According to LAK on r2SCAN geometries, a Ga atom (bonded to 4 O; 3.94 Å from the defect) at interstitial H (charge -1; as H on metal; nearest metals Ga at 1.5 Å, Ga at 2.5 Å, Zn at 2.8 Å, Ga at 3.3 Å and Ga at 3.4 Å) in amorphous InGaZnO4 of low density (5.53 g/cm³) (remark: such values missed their lab check; a learned potential made the glass; usually not the lowest form at this charge; includes a lasting rearrangement of the glass) has a ⁷¹Ga NMR quadrupolar coupling parameter C_Q of -19.9 MHz.